compound & space group & functional & remark & energy relative to the composition-weighted average of LiAgS and LiAuS in their Cmme forms [meV per atom] \\
\hline
Li4AgAu3S4 & C2/m & HSE06 & doubtful: it includes the strain energy of another functional's geometry & -3.795 \\